First-principles data

r²SCAN+rVV10 run on Rb2Mn3Se4 (space group Ibam) finished: stiffness matrix element C44 = 16.3 GPa, stiffness matrix element C55 = 14.0 GPa, stiffness matrix element C66 = 19.4 GPa
r²SCAN+rVV10 run on Ba2La3Te6 (space group C2/m) finished: stiffness matrix element C11 = 60.6 GPa, stiffness matrix element C12 = 17.8 GPa, stiffness matrix element C13 = 25.3 GPa, stiffness matrix element C22 = 60.3 GPa, stiffness matrix element C23 = 25.2 GPa, stiffness matrix element C33 = 50.5 GPa
r2SCAN meta-GGA run on SrSc2S4 (space group Cmcm) finished: stiffness matrix element C11 = 148 GPa, stiffness matrix element C12 = 44.9 GPa, stiffness matrix element C13 = 41.4 GPa, stiffness matrix element C22 = 117 GPa, stiffness matrix element C23 = 57.9 GPa, stiffness matrix element C33 = 121 GPa
r2SCAN meta-GGA run on SrRhH5 (space group Pbcm) finished: stiffness matrix element C11 = 104 GPa, stiffness matrix element C12 = 29.1 GPa, stiffness matrix element C13 = 32.0 GPa, stiffness matrix element C22 = 105 GPa, stiffness matrix element C23 = 31.2 GPa, stiffness matrix element C33 = 102 GPa
r2SCAN meta-GGA run on InSbO4 (space group P21/c) finished: stiffness matrix element C44 = 80.7 GPa, stiffness matrix element C55 = 60.1 GPa, stiffness matrix element C66 = 69.8 GPa, stiffness matrix element C15 = 9.9 GPa, stiffness matrix element C25 = 23.6 GPa, stiffness matrix element C35 = -11.2 GPa
r2SCAN meta-GGA run on Ca2MoN3 (space group P-1) finished: stiffness matrix element C11 = 133 GPa, stiffness matrix element C12 = 65.6 GPa, stiffness matrix element C13 = 59.9 GPa, stiffness matrix element C22 = 200 GPa, stiffness matrix element C23 = 76.1 GPa, stiffness matrix element C33 = 167 GPa
r2SCAN meta-GGA run on Gd3CoAl3Ge2 (space group P-62m) finished: stiffness matrix element C11 = 158 GPa, stiffness matrix element C12 = 45.1 GPa, stiffness matrix element C13 = 58.4 GPa, stiffness matrix element C33 = 180 GPa, stiffness matrix element C44 = 96.8 GPa
r²SCAN+rVV10 run on FeCH3PO3·H2O (space group P21) finished: stiffness matrix element C11 = 84.1 GPa, stiffness matrix element C12 = 21.2 GPa, stiffness matrix element C13 = 7.3 GPa, stiffness matrix element C22 = 70.3 GPa, stiffness matrix element C23 = 7.1 GPa, stiffness matrix element C33 = 25.0 GPa